Simulation summary

Mg2TiSiO6 (#146) by DFT-LDA → direction-averaged optical dielectric constant 4.076, directionally averaged long-wavelength refractive index 2.019, double refraction (n_e − n_o) -0.184
LiAsCl6 (#148) by DFT (PBEsol) (remark: doubtful) → direction-averaged optical dielectric constant 4.488, directionally averaged long-wavelength refractive index 2.119